When F₄K₂Pd (P4/mmm, tetragonal) is calculated with G0W0@HSE06, the minimum direct G0W0 band gap (HSE06 starting point) is 6.16 eV and the smallest vertical gap relative to the band gap Eg, both from HSE06-based G₀W₀ is 0.12 eV.
We ran G0W0@HSE06 on antifluorite GeMg₂ (start: HSE06) and found that its minimum direct G0W0 band gap (HSE06 starting point) is 1.96 eV and its smallest vertical gap relative to the band gap Eg, both from HSE06-based G₀W₀ is 1.14 eV. Experiment gives GeMg2 (Fm-3m) a smallest direct gap of 1.64 eV (antifluorite, E0 transition at k = 0, tentative assignment, electroreflectance).
When alpha-HC(NH₂)₂SnI₃ (Amm2, orthorhombic) is calculated with G0W0@HSE06, the minimum direct G0W0 band gap (HSE06 starting point) is 1.64 eV and the smallest vertical gap relative to the band gap Eg, both from HSE06-based G₀W₀ is 0.00 eV.
When Br₃Rb (Pnma, orthorhombic) (start: HSE06) is calculated with G0W0@HSE06, the minimum direct G0W0 band gap (HSE06 starting point) is 4.91 eV and the smallest vertical gap relative to the band gap Eg, both from HSE06-based G₀W₀ is 0.11 eV.
When Ba₂C₂S (P4/nmm, tetragonal) (start: HSE06) is calculated with G0W0@HSE06, the minimum direct G0W0 band gap (HSE06 starting point) is 4.09 eV and the smallest vertical gap relative to the band gap Eg, both from HSE06-based G₀W₀ is 0.25 eV.
We ran G0W0@HSE06 on NH4I7 (R3m) (start: HSE06) and found that its minimum direct G0W0 band gap (HSE06 starting point) is 2.56 eV and its smallest vertical gap relative to the band gap Eg, both from HSE06-based G₀W₀ is 0.00 eV.